Computed values

low-cristobalite SiO₂(101) (single-silanol coverage: 4.9 nm⁻²), band of the O-H stretch of weakly hydrogen-bonded OH bonded to Si (the lower in wavenumber of 2 such; 2 modes per cell) at the reacting site before the step O-H* + SiMe3(OEt) → O-SiMe2(OEt)* + CH4, 1.6 nm² cell
functional: r2SCAN+rVV10
remark: not checked against measurements
infrared intensity per cell for polarization perpendicular to the surface: 36 km/mol

Si(110) slab with H atoms on the remaining surface sites, band of the antisymmetric B-H stretch of BH2 bonded to two Ge (one mode per cell) at the reacting site after the step B2H6(g) → BH3* + BH3(g) (at two bonded surface atoms (bare Ge and bare Ge)), 1.3 nm² cell
functional: GGA-PBEsol
remark: not checked against measurements; the product may have lower forms; rough, from few k-points
integrated IR absorption intensity per cell, summed over both in-plane polarisations: 36 km/mol

hydroxylated alpha-Al₂O₃ (0001) carrying 15.3 × 10¹⁴ bridging OH/cm², band of the bend of CH bonded to two C and Ru (mixed with the C-C stretch of CH bonded to two C and Ru; wag of CH2 bonded to two C; the highest in wavenumber of 7 such; 2 modes per cell) at the reacting site after the step Ru(chd)(CO)3 → Ru(chd)(CO)2* + CO (chd = 1,3-cyclohexadiene), 1.4 nm² cell
functional: rev-vdW-DF2
remark: not checked against measurements; the product may have lower forms
infrared intensity per cell for polarization perpendicular to the surface: 2.7 km/mol

clean (0001) surface of ruthenium, band of the symmetric C-H stretch of CH3 bonded to three Ru (one mode per cell) at the reacting site after the step NMe2* → NMe* + CH3* (earlier: NMe2 is adsorbed alone), 1.0 nm² cell
functional: r2SCAN+rVV10
remark: not checked against measurements; the product may have lower forms
infrared intensity per cell for polarization perpendicular to the surface: 0.1 km/mol

amorphous InGaZnO₄ with 6.9 OH/nm², band of the O-H stretch of hydrogen-bonded OH bonded to Ga and In (one mode per cell) at the reacting site before the step O-H* + O-AlCl2* → (O)2AlCl* + HCl (earlier: AlCl3 monomer binds at O-H and loses Cl as HCl), 1.2 nm² cell
functional: GGA-PBEsol
remark: not checked against measurements; one small patch, and a learned potential made the glass; other bonds also changed, which the equation doesn't show; rough, from few k-points
integrated IR absorption intensity per cell, summed over both in-plane polarisations: 2300 km/mol

β-Si₃N₄(101̄0) with NH₂ and NH coverages of 4.5 and 4.5 nm⁻², band of the bend of NH bonded to Hf and Si (one mode per cell) at the reacting site after the step N-H* + Hf(NMe2)4 → N-Hf(NMe2)3* + HNMe2, 1.3 nm² cell
functional: GGA-PBEsol
remark: not checked against measurements; the product may have lower forms; rough, from few k-points
integrated IR absorption intensity per cell, summed over both in-plane polarisations: 100 km/mol

clean (111) surface of iridium, band of the skeletal bend at CH bonded to two C and Ru (mixed with the antisymmetric Ru-C stretch of CH bonded to two C and Ru; the lower in wavenumber of 2 such; 2 modes per cell) at the reacting site after the step RuCp2 → Ru(C5H5)* + C5H5*, 1.0 nm² cell
functional: GGA-PBEsol
remark: not checked against measurements; the product may have lower forms
infrared intensity per cell for polarization perpendicular to the surface: 0.1 km/mol

hydroxylated m-ZrO₂(001) with 7.5 bridging OH/nm², band of the bend of OH bonded to two Zr (the highest in wavenumber of 3 such; 3 modes per cell) at the reacting site before the step O-H* + MoO2Cl2 → O-MoO2Cl* + HCl, 1.1 nm² cell
functional: r2SCAN+rVV10
remark: not checked against measurements
infrared intensity per cell for polarization perpendicular to the surface: 5.5 km/mol

bare Ge(001)-2×1, band of the bend of GeH bonded to three Ge (2 modes per cell) at the reacting site after the step GeH4(g) → GeH3* + H* (at the two atoms of one dimer (bare Ge and bare Ge)), 2.6 nm² cell
functional: rev-vdW-DF2
remark: not checked against measurements; the product may have lower forms
infrared intensity per cell for polarization perpendicular to the surface: 0.2 km/mol

hydroxylated m-HfO₂(1̄11) (2.3 terminal OH and 2.3 μ-OH per nm²), band of the bend of OH bonded to Hf and In (the lower in wavenumber of 2 such; one mode per cell) at the reacting site after the step O-H* + InMe3 → O-InMe2* + CH4, 1.3 nm² cell
functional: rev-vdW-DF2
remark: not checked against measurements; the product may have lower forms
infrared intensity per cell for polarization perpendicular to the surface: 0.1 km/mol

clean (110) surface of tungsten, band of the skeletal bend at C bonded to O, Ru and two W (mixed with the symmetric Ru-C stretch of CH2 bonded to C and Ru; 2 modes per cell) at the reacting site after the step Ru(dmbd)(CO)3 → Ru(dmbd)(CO)2* + CO* (dmbd = 2,3-dimethylbutadiene), 1.1 nm² cell
functional: r2SCAN+rVV10
remark: not checked against measurements; the product may have lower forms
infrared intensity per cell for polarization perpendicular to the surface: 3.2 km/mol

clean (110) surface of molybdenum, band of the Si-C stretch of CH3 bonded to Si (one mode per cell) at the reacting site before the step F* + SiMe3* → SiMe3F (earlier: SiMe3F dissociates at its bond to F), 1.1 nm² cell
functional: GGA-PBEsol
remark: not checked against measurements
infrared intensity per cell for polarization perpendicular to the surface: 2.2 km/mol